formula & symmetry & system & functional & surface energy γ [J/m²] \\
\hline
monoclinic O7 P2 Pd2 & C2/c & (100) face, terminated by half a plane of Pd, with O beneath & r2SCAN & 0.8 \\
CaAgBi & P63mc & (10-10) surface, ending in AgBi over 2 Ca & r²SCAN+rVV10 & 1.0 \\
Mg6Sn2Ge & Immm & (001) surface, ending in half a plane of Mg2Ge over Mg2Sn & r2SCAN & 0.7 \\
orthorhombic Al5 Co6 Sc1 & Cmmm & (001) face, terminated by half a plane of ScAl$_2$, with 3 Co beneath & r2SCAN & 2.8 \\
lithiotantite (LiTa$_3$O$_8$) & - & (10$\bar{1}$) face, O-terminated, with 2 O and O beneath & r2SCAN & 1.2 \\
monoclinic O6 Rh1 Sb1 Sr2 & P2$_1$/c & (010) face, terminated by 2 O, with Sr beneath & r2SCAN & 1.5 \\
monoclinic Li4 N6 Si2 Sr3 & C2/m & (110) face, terminated by half a plane of Sr, with N beneath & r2SCAN & 1.1 \\
tetragonal Ba1 C4 O4 & I4/mcm & (100) face, terminated by 2 O, with 2 C beneath & r2SCAN & 0.3 \\
Zr2Ni2GaBi & I-42d & (101) surface, ending in half a plane of Ni over ZrBi, Ni and ZrGa & r2SCAN & 1.7 \\
ErO(OH) & P21/m & (100) surface, ending in H over 2 O & r2SCAN & 0.8 \\
TbFeO3 & Pnma & (001) surface, ending in 2 O over O & r²SCAN+U & 1.5 \\
rhombohedral Se2 Sn1 & R$\bar{3}$m & (10$\bar{1}$7) face, Se-terminated, with Sn beneath & r²SCAN+rVV10 & 0.3 \\
orthorhombic C2 Ca1 O4 & Pmna & (100) face, terminated by 2 O, with C beneath & r2SCAN & 0.3 \\
HfCuSi2 & P4/nmm & (102) surface, ending in CuSi over Hf & r2SCAN & 1.8 \\
orthorhombic Au4 Ba3 In4 & Immm & (011) face, Ba-terminated, with In and Au beneath & r2SCAN & 0.6 \\
jacobsite (MnFe$_2$O$_4$) & - & (100) face, terminated by half a plane of Mn, with 2 O beneath & r²SCAN+U & 1.3 \\
monoclinic Ga1 Mg3 Sr1 & P2$_1$/m & (10$\bar{1}$) face, Sr-terminated, with Mg beneath & r2SCAN & 0.7 \\
pyrite-type GeN$_2$ & - & (100) face, N-terminated, with Ge beneath & r2SCAN & 1.9 \\
Ca2ZrSi4O12 & P21/m & (010) surface, ending in half a plane of CaO2 over Si2O & r2SCAN & 1.6 \\
hexagonal Pb1 S2 Ta1 & P6$_3$/mmc & (10$\bar{1}$1) face, terminated by half a plane of Pb, with S beneath & r2SCAN & 1.1 \\
trigonal Cd1 Te2 Zn1 & P3m1 & (11$\bar{2}$0) face, Cd1 Te2 Zn1-terminated, with Cd1 Te2 Zn1 beneath & r²SCAN+rVV10 & 0.3 \\
trigonal Bi1 O6 Ta1 Ti1 & P$\bar{3}$1c & (10$\bar{1}$0) face, terminated by half a plane of Bi$_2$O$_4$, with TiTa beneath & r2SCAN & 0.9 \\
monoclinic Al(OH)$_2$Br·2H$_2$O & C2/c & (110) face, H-terminated, with Br beneath & r²SCAN+rVV10 & 0.2 \\
trigonal Ca1 La2 Se3 & P$\bar{3}$m1 & (10$\bar{1}$2) face, Ca1 La2 Se3-terminated, with Ca1 La2 Se3 beneath & r²SCAN+rVV10 & 0.7 \\